| compound | system | theory | remark | result |
|---|---|---|---|---|
| an S vacancy with added N near the interface of amorphous SiO2 on monolayer MoS2 | 1.5 Å into the monolayer MoS2 from interface 1 | HISS | one site in one model; a broken-symmetry spin state; not checked against measurements | energy gain on capture of a free N atom (positive if bound) without change of the charge state -1 5.79 eV |
| oxygen vacancy with incorporated nitrogen near the interface between amorphous HfO2 and the amorphous Al2O3 beneath it | within non-crystalline Al2O3, 0.1 Å from interface no. 1 | hybrid DFT (HSE06) | one site in one model; the defect moves or rebonds away from this site; a lower structure may be missing; includes a wider rearrangement of the stack; not checked against measurements | energy gain on capture of a free N atom (positive if bound) without change of the charge state +2 1.64 eV; energy released on binding a free N atom, with the Fermi level at mid-gap of amorphous HfO2 2.90 eV |
| an O vacancy with added N near the interface of amorphous ZrO2 on amorphous Al2O3 | 0.1 Å into the amorphous Al2O3 from interface 1 | HISS | one site in one model; includes a wider rearrangement of the stack; a lower structure may be missing; not checked against measurements | energy gain on capture of a free N atom (positive if bound) without change of the charge state +2 1.73 eV; energy released on binding a free N atom, with the Fermi level at mid-gap of amorphous ZrO2 2.87 eV |
| N-decorated V_O near the interface between Al2O3 and In0.5Ga0.5As(110) | distance to interface 1: 0.3 Å, in the a-Al2O3 that adjoins the (110)-oriented top surface of In0.5Ga0.5As there | hybrid DFT (HSE06) | one site in one model; includes a wider rearrangement of the stack; the carrier is trapped on other atoms nearby; not checked against measurements | energy gain on capture of a free N atom (positive if bound) without change of the charge state +1 5.51 eV |
| oxygen vacancy with incorporated nitrogen near the interface between amorphous HfO2 and the amorphous In2O3 beneath it | within non-crystalline HfO2, 5.4 Å from interface no. 1 | DFT (r2SCAN) | one site in one model; a nearby site is lower; a lower state of another sort isn't counted; a lower structure may be missing; the passivant doesn't stay bonded at the defect; includes a wider rearrangement of the stack; an unsure charge correction; not checked against measurements | binding energy with respect to atomic N (positive = exothermic binding) at E_F = E_V of amorphous In2O3 5.03 eV |
| oxygen vacancy with incorporated nitrogen near the interface between amorphous HfO2 and the amorphous SiO2 beneath it | within non-crystalline HfO2, 5.5 Å from interface no. 1 | DFT (r2SCAN) | one site in one model; a lower structure may be missing; the passivant doesn't stay bonded at the defect; includes a wider rearrangement of the stack; an unsure charge correction; not checked against measurements | binding energy with respect to atomic N (positive = exothermic binding) at E_F = E_V of amorphous HfO2 6.12 eV |
| oxygen vacancy with added nitrogen near the interface between GeO2 and (001) germanium | within non-crystalline GeO2, 0.4 Å from interface no. 1 | hybrid DFT (HSE06) | one site in one model; not checked against measurements | energy gain on capture of a free N atom (positive if bound) without change of the charge state +1 4.50 eV; energy gain on capture of a free N atom (positive if bound) without change of the charge state 0 3.94 eV; energy gain on capture of a free N atom (positive if bound) without change of the charge state -1 4.98 eV; nitrogen binding energy referenced to the free atom for a Fermi level at the germanium valence band edge (positive when bound) 4.07 eV; N detachment energy to a free atom (electron chemical potential at Ge midgap, positive if bound) 4.30 eV; N detachment energy to a free atom (electron chemical potential at the Ge conduction band bottom, positive if bound) 4.64 eV |